{"compound": "hexagonal ZnCo₂Pa", "space_group": "P6₃/mmc", "method": "r2SCAN", "enthalpy of formation [eV/atom]": -0.2}
{"compound": "Al8C3N4", "space_group": "R-3m", "system": "neutral N vacancy, N-rich", "method": "r2SCAN", "formation enthalpy [eV]": 4.4}
{"compound": "tetragonal CoSr₂BON", "space_group": "P4/nmm", "method": "r2SCAN+rVV10", "D_calc [g/cm3]": 5.27, "cohesive energy (E_coh) [eV/atom]": 5.27, "Fermi-level density of states [per eV per atom]": 0.203}
{"compound": "rhombohedral CrInO₃", "space_group": "R3̄", "method": "r2SCAN", "incompressibility [GPa]": 201}
{"compound": "trigonal Al₉ZnBa₆", "space_group": "P3m1", "method": "r2SCAN", "enthalpy of formation [eV/atom]": -0.3}
{"compound": "cubic BiCo₆Sc₁₂", "space_group": "Im3̄", "method": "r2SCAN", "shear elastic modulus [GPa]": 43, "tensile modulus [GPa]": 110}
{"compound": "tetragonal Ga₄InN₅", "space_group": "I4̄", "method": "r2SCAN", "volume per atom [Å3/atom]": 12}
{"compound": "orthorhombic gadolinium titanium tantalate", "space_group": "Pnc2", "method": "HSE06", "calculated smallest direct gap [eV]": 5.18}
{"compound": "orthorhombic Pd₅Sb", "space_group": "Cmmm", "method": "r2SCAN", "volume per atom [Å3/atom]": 16}
{"compound": "monoclinic La₄O₄NF (111̄) surface", "space_group": "P2/m", "method": "r2SCAN", "E_vac − E_VBM (semilocal DFT) [eV]": 3.59, "electron affinity (semilocal DFT) [eV]": 1.25}
{"compound": "monoclinic As₄P₇", "space_group": "C2/c", "method": "vdW-DF3-opt2", "enthalpy of formation [eV/atom]": 0.1}
{"compound": "cubic Al₁₃Mg₁₆ (310) surface", "space_group": "I4̄3m", "method": "r2SCAN", "work function [eV]": 3.8}
{"compound": "hexagonal antiperovskite Ba₃SbN", "method": "r2SCAN", "enthalpy of formation [eV/atom]": -1.1}
{"compound": "orthorhombic IrNiLa (101) surface", "space_group": "Imma", "system": "no spin", "method": "r2SCAN", "specific surface energy [J/m²]": 1.4}
{"compound": "α-NiS", "space_group": "P63/mmc", "method": "r2SCAN", "enthalpy of formation [eV/atom]": -0.5, "lab value": "formation enthalpy = -92.8 kJ/mol (NiAs type, 298 K)"}
{"compound": "Hf3GeO8", "space_group": "P-43m", "method": "r2SCAN", "volume per atom [Å3/atom]": 11}